r2SCAN predicts that Gd2Th2UO10(31-1) surface (C2/m) has a surface energy σ of 0.86 J m⁻².
r2SCAN gives ScZr2Au2 (I4/mmm) a total magnetic moment per atom of 0.00 Bohr magnetons per atom.